Computed values

| Crystal | System | Theory | Remark | Length of the shortest adsorbate-to-surface H-O bond [Å] |
|---|---|---|---|---|
| atomic H adsorbed on bare tetragonal SrTiO3(001), SrO-ended | 0.83/nm² coverage | r2SCAN+rVV10 | a self-trapped state could be lower; the gap nearly closes, so it's sensitive to the cell and method; the real surface's reconstruction is left out; a bond of the surface opens | 0.96 |